Computed values

- Ga_Al near the Al2O3/Al0.25Ga0.75N(0001) interface, interface 2, Al0.25Ga0.75N (000-1) (N face)/amorphous Al2O3, d = 0.9 Å into the Al2O3, site bonded to 1 N + 3 O atoms: hybrid DFT (HSE06) (remark: one site in one model; shallow levels aren't counted) stable charge across the gap of Al0.25Ga0.75N 0.00 e